At the DFT-PBEsol level, orthorhombic Zn₂Ti₄ON in Amm2 (superlattice with 1/1 periodicity) shows a ΔEf of -1.33 eV atom⁻¹.